Calculated properties

RS-DDH gives trigonal InAl2N3 [P-3m1] (at p = 9 GPa) a theoretical band gap of 4.20 eV.
RS-DDH gives orthorhombic Rb2Se [Fdd2] (lattice fixed to that of Cs2Se) a theoretical band gap of 3.24 eV.